Relaxed structures from a DFT study of atomic I adsorbed on Co/Si-terminated CoSi(100) precovered with 3.4 CO per nm²

They can include metastable forms and reference structures, such as a clean host or a free molecule. Learned potentials proposed many of the starting structures, and made any amorphous part.

A slab (C4Co48IO4Si48), relaxed in rev-vdW-DF2 with the first 48 atoms held:
105
Lattice="12.4992 0 0 -3.1248 9.3744 0 0 0 22.5" pbc="T T F"
Co 0 2.219 6
Co 6.25 2.219 6
Co 3.125 5.344 6
Co 9.374 5.344 6
Co 0 8.469 6
Co 6.25 8.469 6
Si 0.983 0 6.055
Si 7.232 0 6.055
Si 4.107 3.125 6.055
Si 10.357 3.125 6.055
Si 0.983 6.25 6.055
Si 7.232 6.25 6.055
Si 4.687 0.58 6.874
Si 10.937 0.58 6.874
Co 2.468 1.562 6.929
Co 8.718 1.562 6.929
Si 1.562 3.704 6.874
Si 7.812 3.704 6.874
Co -0.657 4.687 6.929
Co 5.593 4.687 6.929
Si -1.562 6.829 6.874
Si 4.687 6.829 6.874
Co 2.468 7.812 6.929
Co 8.718 7.812 6.929
Co 4.687 2.468 8.21
Co 10.937 2.468 8.21
Co 1.562 5.593 8.21
Co 7.812 5.593 8.21
Co -1.562 8.718 8.21
Co 4.687 8.718 8.21
Si 0.58 1.562 8.264
Si 6.829 1.562 8.264
Si 3.704 4.687 8.264
Si 9.954 4.687 8.264
Si 0.58 7.812 8.264
Si 6.829 7.812 8.264
Co 5.344 0 9.139
Co 11.594 0 9.139
Si 3.125 0.983 9.084
Si 9.374 0.983 9.084
Co 2.219 3.125 9.139
Co 8.469 3.125 9.139
Si 0 4.107 9.084
Si 6.25 4.107 9.084
Co -0.906 6.25 9.139
Co 5.344 6.25 9.139
Si 3.125 7.232 9.084
Si 9.374 7.232 9.084
Co 0.01 2.22 10.425
Co 6.265 2.219 10.414
Co 3.141 5.348 10.42
Co 9.39 5.336 10.418
Co 0.008 8.478 10.424
Co 6.263 8.471 10.43
Si 0.984 0.001 10.497
Si 7.236 0.002 10.492
Si 4.115 3.127 10.479
Si 10.361 3.128 10.501
Si 7.235 6.246 10.481
Si 0.988 6.263 10.492
Si 4.706 0.568 11.293
Si 10.947 0.556 11.305
Co 2.459 1.572 11.347
Si 1.575 3.699 11.29
Si 7.83 3.689 11.299
Co -0.653 4.698 11.344
Co 5.609 4.67 11.321
Si -1.551 6.82 11.304
Si 4.694 6.801 11.325
Co 8.733 7.775 11.3
Co 8.718 1.562 11.354
Co 2.452 7.815 11.356
Co 4.732 2.449 12.586
Co 10.986 2.46 12.617
Co 1.617 5.579 12.605
Co 7.86 5.578 12.599
Co -1.522 8.699 12.623
Co 4.703 8.696 12.591
Si 3.718 4.626 12.804
Si 0.599 1.5 12.875
Si 6.851 1.501 12.867
Si 9.972 4.632 12.874
Si 0.601 7.743 12.883
Si 6.835 7.746 12.852
Si 3.202 0.891 13.424
Si 0.087 4.017 13.43
Si 6.335 4.021 13.444
Si 9.432 7.164 13.436
Co 8.446 9.284 13.419
Si 9.465 0.874 13.467
Co 5.352 6.096 13.492
Si 3.202 7.154 13.526
Co 2.244 2.998 13.563
Co 8.486 2.998 13.554
Co -0.881 6.111 13.569
Co 2.228 9.267 13.56
C 5.428 0.096 15.302
C 2.322 3.088 15.316
C 8.579 3.121 15.303
C -0.779 6.256 15.316
I 4.456 6.439 15.872
O 5.478 0.265 16.444
O 2.364 3.146 16.468
O 8.644 3.223 16.452
O -0.694 6.373 16.461

A slab (C4Co48IO4Si48), relaxed in rev-vdW-DF2 with the first 48 atoms held:
105
Lattice="12.4992 0 0 -3.1248 9.3744 0 0 0 22.5" pbc="T T F"
Co 0 2.219 6
Co 6.25 2.219 6
Co 3.125 5.344 6
Co 9.374 5.344 6
Co 0 8.469 6
Co 6.25 8.469 6
Si 0.983 0 6.055
Si 7.232 0 6.055
Si 4.107 3.125 6.055
Si 10.357 3.125 6.055
Si 0.983 6.25 6.055
Si 7.232 6.25 6.055
Si 4.687 0.58 6.874
Si 10.937 0.58 6.874
Co 2.468 1.562 6.929
Co 8.718 1.562 6.929
Si 1.562 3.704 6.874
Si 7.812 3.704 6.874
Co -0.657 4.687 6.929
Co 5.593 4.687 6.929
Si -1.562 6.829 6.874
Si 4.687 6.829 6.874
Co 2.468 7.812 6.929
Co 8.718 7.812 6.929
Co 4.687 2.468 8.21
Co 10.937 2.468 8.21
Co 1.562 5.593 8.21
Co 7.812 5.593 8.21
Co -1.562 8.718 8.21
Co 4.687 8.718 8.21
Si 0.58 1.562 8.264
Si 6.829 1.562 8.264
Si 3.704 4.687 8.264
Si 9.954 4.687 8.264
Si 0.58 7.812 8.264
Si 6.829 7.812 8.264
Co 5.344 0 9.139
Co 11.594 0 9.139
Si 3.125 0.983 9.084
Si 9.374 0.983 9.084
Co 2.219 3.125 9.139
Co 8.469 3.125 9.139
Si 0 4.107 9.084
Si 6.25 4.107 9.084
Co -0.906 6.25 9.139
Co 5.344 6.25 9.139
Si 3.125 7.232 9.084
Si 9.374 7.232 9.084
Co 0.016 2.231 10.423
Co 6.26 2.226 10.427
Co 9.387 5.343 10.425
Co 3.135 5.35 10.423
Co 0.014 8.456 10.414
Co 6.262 8.468 10.417
Si 0.984 0 10.482
Si 7.238 0.004 10.483
Si 4.111 3.133 10.496
Si 10.358 3.128 10.495
Si 0.986 6.249 10.5
Si 7.237 6.25 10.493
Si 4.691 0.568 11.299
Si 10.951 0.564 11.294
Co 2.48 1.529 11.289
Co 8.73 1.528 11.34
Si 1.575 3.686 11.304
Si 7.83 3.682 11.32
Si -1.545 6.814 11.293
Si 4.705 6.821 11.297
Co 2.466 7.819 11.344
Co 8.716 7.817 11.335
Co -0.66 4.686 11.366
Co 5.588 4.696 11.357
Co 10.964 2.433 12.59
Co 4.718 2.453 12.613
Co 1.613 5.587 12.617
Co 7.858 5.606 12.609
Co -1.511 8.699 12.588
Co 4.734 8.706 12.593
Si 6.827 1.499 12.807
Si 0.6 1.517 12.854
Si 3.736 4.631 12.892
Si 9.958 4.603 12.87
Si 0.593 7.754 12.866
Si 6.845 7.77 12.869
Si 3.178 0.924 13.426
Co 2.201 3.044 13.414
Si 3.216 7.146 13.433
Si 9.456 7.138 13.42
Si 9.476 0.886 13.521
Co 8.429 3.018 13.467
Si 0.095 4.003 13.473
Si 6.344 4.029 13.46
Co 8.516 9.245 13.548
Co -0.9 6.128 13.56
Co 5.367 6.142 13.566
Co 2.234 9.229 13.56
C -0.817 6.243 15.312
C 5.492 6.272 15.312
C 2.232 9.326 15.314
C 8.72 9.364 15.285
I 8.73 1.946 15.854
O 12.004 0.071 16.425
O 5.33 0.012 16.467
O -0.757 6.348 16.46
O 5.586 6.386 16.457

A slab (C4Co48IO4Si48), relaxed in rev-vdW-DF2 with the first 48 atoms held:
105
Lattice="12.4992 0 0 -3.1248 9.3744 0 0 0 22.5" pbc="T T F"
Co 0 2.219 6
Co 6.25 2.219 6
Co 3.125 5.344 6
Co 9.374 5.344 6
Co 0 8.469 6
Co 6.25 8.469 6
Si 0.983 0 6.055
Si 7.232 0 6.055
Si 4.107 3.125 6.055
Si 10.357 3.125 6.055
Si 0.983 6.25 6.055
Si 7.232 6.25 6.055
Si 4.687 0.58 6.874
Si 10.937 0.58 6.874
Co 2.468 1.562 6.929
Co 8.718 1.562 6.929
Si 1.562 3.704 6.874
Si 7.812 3.704 6.874
Co -0.657 4.687 6.929
Co 5.593 4.687 6.929
Si -1.562 6.829 6.874
Si 4.687 6.829 6.874
Co 2.468 7.812 6.929
Co 8.718 7.812 6.929
Co 4.687 2.468 8.21
Co 10.937 2.468 8.21
Co 1.562 5.593 8.21
Co 7.812 5.593 8.21
Co -1.562 8.718 8.21
Co 4.687 8.718 8.21
Si 0.58 1.562 8.264
Si 6.829 1.562 8.264
Si 3.704 4.687 8.264
Si 9.954 4.687 8.264
Si 0.58 7.812 8.264
Si 6.829 7.812 8.264
Co 5.344 0 9.139
Co 11.594 0 9.139
Si 3.125 0.983 9.084
Si 9.374 0.983 9.084
Co 2.219 3.125 9.139
Co 8.469 3.125 9.139
Si 0 4.107 9.084
Si 6.25 4.107 9.084
Co -0.906 6.25 9.139
Co 5.344 6.25 9.139
Si 3.125 7.232 9.084
Si 9.374 7.232 9.084
Co 0.015 2.228 10.427
Co 6.261 2.219 10.416
Co 3.138 5.346 10.424
Co 9.392 5.351 10.424
Co 0.012 8.461 10.413
Co 6.258 8.468 10.423
Si 0.984 0.001 10.485
Si 4.112 3.118 10.485
Si 10.364 3.138 10.494
Si 0.989 6.256 10.502
Si 7.237 6.252 10.487
Si 4.107 9.372 10.491
Si 4.696 0.566 11.301
Si 10.949 0.567 11.293
Co 2.482 1.532 11.294
Co 8.706 1.565 11.336
Si 1.571 3.69 11.303
Si 7.829 3.691 11.298
Co 5.609 4.666 11.324
Si -1.544 6.821 11.296
Si 4.696 6.799 11.326
Co 8.709 7.816 11.347
Co -0.651 4.695 11.363
Co 2.461 7.815 11.355
Co 10.969 2.437 12.593
Co 4.729 2.451 12.606
Co 1.621 5.602 12.623
Co 7.863 5.569 12.604
Co -1.52 8.704 12.595
Co 4.716 8.695 12.597
Si 3.721 4.634 12.804
Si 0.598 1.513 12.86
Si 6.847 1.499 12.866
Si 9.982 4.611 12.871
Si 6.832 7.726 12.86
Si 0.595 7.766 12.884
Si 3.178 0.929 13.432
Si 9.443 0.869 13.424
Co 2.2 3.051 13.417
Si 6.337 4.013 13.448
Si 9.448 7.138 13.43
Si 0.103 4.02 13.475
Co 5.361 6.093 13.502
Si 3.208 7.155 13.534
Co 8.5 2.98 13.562
Co -0.903 6.14 13.564
Co 8.483 9.241 13.56
Co 2.235 9.257 13.557
C 11.717 0.023 15.305
C 5.408 0.081 15.3
C 8.605 3.139 15.307
C -0.776 6.272 15.312
I 4.448 6.42 15.881
O 5.444 0.243 16.443
O 11.796 0.145 16.45
O 8.687 3.267 16.452
O -0.684 6.387 16.457

A slab (C4Co48IO4Si48), relaxed in rev-vdW-DF2 with the first 48 atoms held:
105
Lattice="12.4992 0 0 -3.1248 9.3744 0 0 0 22.5" pbc="T T F"
Co 0 2.219 6
Co 6.25 2.219 6
Co 3.125 5.344 6
Co 9.374 5.344 6
Co 0 8.469 6
Co 6.25 8.469 6
Si 0.983 0 6.055
Si 7.232 0 6.055
Si 4.107 3.125 6.055
Si 10.357 3.125 6.055
Si 0.983 6.25 6.055
Si 7.232 6.25 6.055
Si 4.687 0.58 6.874
Si 10.937 0.58 6.874
Co 2.468 1.562 6.929
Co 8.718 1.562 6.929
Si 1.562 3.704 6.874
Si 7.812 3.704 6.874
Co -0.657 4.687 6.929
Co 5.593 4.687 6.929
Si -1.562 6.829 6.874
Si 4.687 6.829 6.874
Co 2.468 7.812 6.929
Co 8.718 7.812 6.929
Co 4.687 2.468 8.21
Co 10.937 2.468 8.21
Co 1.562 5.593 8.21
Co 7.812 5.593 8.21
Co -1.562 8.718 8.21
Co 4.687 8.718 8.21
Si 0.58 1.562 8.264
Si 6.829 1.562 8.264
Si 3.704 4.687 8.264
Si 9.954 4.687 8.264
Si 0.58 7.812 8.264
Si 6.829 7.812 8.264
Co 5.344 0 9.139
Co 11.594 0 9.139
Si 3.125 0.983 9.084
Si 9.374 0.983 9.084
Co 2.219 3.125 9.139
Co 8.469 3.125 9.139
Si 0 4.107 9.084
Si 6.25 4.107 9.084
Co -0.906 6.25 9.139
Co 5.344 6.25 9.139
Si 3.125 7.232 9.084
Si 9.374 7.232 9.084
Co 0.017 2.227 10.417
Co 6.262 2.222 10.425
Co 3.137 5.338 10.414
Co 9.384 5.342 10.425
Co 0.018 8.475 10.425
Co 6.261 8.469 10.421
Si 0.989 0.01 10.489
Si 4.111 3.133 10.496
Si 10.358 3.122 10.492
Si 0.986 6.251 10.486
Si 7.234 6.25 10.493
Si 4.115 9.37 10.489
Si 4.696 0.561 11.301
Si 10.954 0.561 11.296
Co 8.737 1.528 11.345
Si 1.58 3.695 11.296
Si 7.83 3.683 11.319
Co -0.666 4.691 11.346
Co 5.591 4.696 11.349
Si -1.546 6.816 11.292
Si 4.697 6.819 11.306
Co 2.486 7.781 11.297
Co 8.711 7.814 11.338
Co 2.465 1.565 11.355
Co 10.977 2.432 12.594
Co 4.726 2.471 12.605
Co 1.604 5.577 12.595
Co 7.856 5.605 12.61
Co -1.521 8.688 12.587
Co 4.734 8.709 12.611
Si 6.835 1.516 12.797
Si 0.602 1.493 12.861
Si 3.721 4.641 12.88
Si 9.957 4.605 12.857
Si 0.604 7.758 12.859
Si 6.842 7.763 12.88
Si 0.067 4.003 13.427
Si 9.459 7.13 13.422
Si 3.187 7.183 13.439
Co 2.2 9.298 13.415
Si 3.225 0.892 13.467
Si 9.479 0.885 13.529
Co 8.438 3.027 13.472
Si 6.344 4.033 13.458
Co 2.223 3.01 13.558
Co -0.887 6.115 13.561
Co 5.358 6.129 13.566
Co 8.518 9.236 13.559
C 2.319 3.129 15.309
C -0.78 6.248 15.308
C 5.456 6.262 15.314
C 8.711 9.355 15.297
I 8.715 1.94 15.856
O 11.997 0.072 16.436
O 2.386 3.233 16.457
O -0.706 6.349 16.456
O 5.529 6.372 16.461
